DFT results

According to HSE06, chalcopyrite BeSnAs2 has a formation energy from the elements of -0.25 eV/atom.
At the r²SCAN+rVV10 level, Rb2HfF6 [No. 164] shows a formation energy from the elements of -3.74 eV/atom.
At the r2SCAN level, ScPt2Si [Cmcm] shows a formation energy from the elements of -1.21 eV/atom.
According to r2SCAN, SrZnIn3 [No. 107] has a formation energy from the elements of -0.42 eV/atom.
At the r²SCAN+rVV10 level, Ba2TaN3 [No. 15] shows a formation energy from the elements of -1.37 eV/atom.
At the r2SCAN level, SmPt2Si2 [P4/nmm] shows a formation energy from the elements of -1.19 eV/atom.
According to r2SCAN, YCuS2 [No. 156] has a formation energy from the elements of -1.60 eV/atom.
At the r2SCAN level, Hf2TlC [P63/mmc] shows a formation energy from the elements of -0.72 eV/atom.
At the r²SCAN+rVV10 level, KSbS2 [C2/c] shows a formation energy from the elements of -0.87 eV/atom.
At the r2SCAN level, Ta4NiSi [No. 124] shows a formation energy from the elements of -0.44 eV/atom.
At the r2SCAN level, antiperovskite Ti3InN shows a formation energy from the elements of -0.98 eV/atom.
At the r2SCAN level, monoclinic ScOF shows a formation energy from the elements of -4.08 eV/atom.
At the r2SCAN level, RhBe3 [No. 194] shows a formation energy from the elements of -0.46 eV/atom.
According to r2SCAN, Ba2LaNbO6 [No. 12] has a formation energy from the elements of -3.31 eV/atom.
At the r²SCAN+rVV10 level, Cs2LiYI6 [No. 225] shows a formation energy from the elements of -1.67 eV/atom.
At the r2SCAN level, Li2MgSiS4 [No. 31] shows a formation energy from the elements of -1.34 eV/atom.